Task: estimate the r2SCAN meta-GGA result for the 151Eu Mössbauer spectrum of Eu4MgTi3O12 in P-1.
Answer: average Mössbauer isomer shift (IS) referenced to EuF3 -6.0 mm/s

Q: What does r2SCAN meta-GGA give for the 151Eu Mössbauer spectrum of NaEu3Ti4O12 in Pm?
A: The average Mössbauer isomer shift (IS) referenced to EuF3 is -8.0 mm/s.

Q: What does r2SCAN meta-GGA give for the 151Eu Mössbauer spectrum of Eu2VO4(CO3) in P-1, no. 2?
A: The average Mössbauer isomer shift (IS) referenced to EuF3 is -6.4 mm/s.

Task: estimate the r2SCAN meta-GGA result for the 151Eu Mössbauer spectrum of Eu3Os2O10 in C2/m, no. 12.
Answer: average Mössbauer isomer shift (IS) referenced to EuF3 -3.0 mm/s

Q: What does r2SCAN meta-GGA give for the 151Eu Mössbauer spectrum of Eu(CO3)F in C2, no. 5?
A: The average Mössbauer isomer shift (IS) referenced to EuF3 is -1.0 mm/s.

Q: What does r2SCAN meta-GGA give for the 151Eu Mössbauer spectrum of LiEu2Ge3 in Pnnm?
A: The average Mössbauer isomer shift (IS) referenced to EuF3 is -9.0 mm/s.

Task: estimate the r2SCAN meta-GGA result for the 151Eu Mössbauer spectrum of Eu3Ga5 in Cmcm, no. 63.
Answer: average Mössbauer isomer shift (IS) referenced to EuF3 -8.1 mm/s

Q: What does r2SCAN meta-GGA give for the 151Eu Mössbauer spectrum of Eu3Cu2Zn2P4 in P-3m1, no. 164?
A: The average Mössbauer isomer shift (IS) referenced to EuF3 is -9.2 mm/s.

Task: estimate the r2SCAN meta-GGA result for the 151Eu Mössbauer spectrum of Eu2SiO4 in P21/c.
Answer: average Mössbauer isomer shift (IS) referenced to EuF3 -13.3 mm/s